{"formula": "Cu", "sg": "No. 225", "case": "in tension along [211], other stresses relaxed", "xc": "DFT (r2SCAN)", "remark": "past the first instability in r2SCAN", "lateral strain normal to both the tensile axis and [01-1] at 10% elongation [%]": -2.9, "lateral strain normal to both the tensile axis and [01-1] at 12.5% elongation [%]": -3.9, "lateral strain normal to both the tensile axis and [01-1] at 15% elongation [%]": -4.9, "lateral strain normal to both the tensile axis and [01-1] at 17.5% elongation [%]": -6.1, "lateral strain normal to both the tensile axis and [01-1] at 20% elongation [%]": -7.2, "lateral strain normal to both the tensile axis and [01-1] at 22.5% elongation [%]": -8.4}
{"formula": "AlCo", "sg": "No. 221", "case": "under a constant hydrostatic pressure of 4 GPa, in tension along [111], other stresses relaxed, stress and strain counted from the hydrostatic state", "xc": "DFT (r2SCAN)", "remark": "run without spin, though a magnetic state lies lower at the highest stress", "lateral strain normal to both the tensile axis and [1-10] at 1% elongation [%]": -0.2, "lateral strain normal to both the tensile axis and [1-10] at 2.5% elongation [%]": -0.5, "lateral strain normal to both the tensile axis and [1-10] at 5% elongation [%]": -0.9, "lateral strain normal to both the tensile axis and [1-10] at 7.5% elongation [%]": -1.4, "lateral strain normal to both the tensile axis and [1-10] at 10% elongation [%]": -1.8, "lateral strain normal to both the tensile axis and [1-10] at 12.5% elongation [%]": -2.3}